Computed values

wurtzite gallium mononitride (P63mc, No. 186), Fe_Ga–In_Ga center, charge +1, spin 2, about Cs symmetry, nucleus: Ga with 4 N at 1.93 to 1.96 Å, 3.22 Å from the atom with the most spin, mean of 2 alike; PBEsol on HSE06 geometries (remark: the isotropic part lacks core polarization); ⁶⁹Ga isotropic hyperfine coupling: 12.6 MHz; Ga-69 dipolar hyperfine constant A_dip (A∥ = A_iso + 2A_dip): 1.80 MHz